Simulation summary

rhombohedral LAO, vacant O site neighboring N at the O position, charge -1, atom: Al with 1 N at 1.89 Å and 4 O at 1.89 to 1.92 Å, 1.9 Å from the defect; HSE06 ΔSCF on r2SCAN geometries (remark: such values missed their lab check, which had only other elements); core-level Al 2p binding-energy shift (relative to the perfect crystal): -0.95 eV